compound; case; method; remark; electric potential of the vacuum above relative to the vacuum below at s = 4.71 Å [V]
1L Ga2Se2Te (α-In2Se3 prototype, bottom→top Se-Ga-Se-Ga-Te); uniform switching at fixed lattice from fourfold-below, sixfold-above, s = path length summed over all atoms, polar form having its fourfold metal below; r2SCAN+rVV10; not checked against measurements; 1.47